Simulation summary

r2SCAN+rVV10 run on CdCs4Sb2 (space group R-3m) finished: calculated lowest direct bandgap including spin-orbit interaction = 1.12 eV
r2SCAN+rVV10 run on C3H18N9O8Ta (space group Pc) finished: calculated lowest direct bandgap including spin-orbit interaction = 4.06 eV